HSE06 run on monoclinic YSeO3F in P21/c, monoclinic, phosphorus incorporated on the oxygen sublattice (3-fold site), 1 in 12 finished: lattice constant a = 6.571 Å, lattice constant b = 8.570 Å, lattice constant c = 7.437 Å, mean distance from the doped site to its nearest neighbour = 2.187 Å, change in volume per atom = 22.49 %
rVV10 run on Ni2PTe2 in P63/mmc finished: bulk modulus = 44 GPa
HSE06 run on (11-20)-oriented trigonal Ru3RhPt2 surface in P3m1, trigonal, 6.8 Å film finished: computed band gap = 0.00 eV
HSEsol run on (1 1 0)-oriented tetragonal Mo4Cr5 surface in I4/mmm, tetragonal, 12.6 Å film finished: computed band gap = 0.00 eV
HSE06 run on tetragonal Mg2YSnN in P4/mmm, tetragonal, neutral magnesium-on-yttrium antisite defect, 30-atom cell, from the pure elements (remark: doubtful: it includes the strain energy of another functional's geometry) finished: defect formation energy = 2.30 eV
GAM run on corundum-type V2O3 in R-3c, rhombohedral, chlorine incorporated on the oxygen sublattice, 1 in 24 finished: spin polarisation near the Fermi level = 98.34 %, net spin moment of the cell = 33 μB, largest spin moment on one atom = 2.080 μB
PET-MAD-S 1.6 (machine-learned potential) run on NbGaF6 in Fm-3m finished: energy of formation = -2.90 eV per atom
PBEsol run on rhombohedral InNiO3 in R3c, rhombohedral, tin incorporated on the nickel sublattice, 1 in 8 (remark: doubtful) finished: net spin moment of the cell = 7.999 μB
r2SCAN0 run on Y2CI2 in R-3m, neutral Y vacancy, 35-atom cell (remark: doubtful: differences from other cells or methods may come from unequal k-meshes, smearings or other settings) finished: computed widest gap near the Fermi level = 1.640 eV, computed gap between filled and empty levels = 1.640 eV
r²SCAN run on Ba2TlPCl2 in P-6m2, (11-20) surface, 8.9 Å film finished: electron affinity = 2.15 eV
HSE06+D3 run on monoclinic InSbS in C2/m, monoclinic, 2D sheet, 4 layers finished: computed band gap = 1.77 eV
r²SCAN run on TiAl2 in I41/amd, Ta substituting for Ti, 1 in 8 finished: substitution energy = 0.54 eV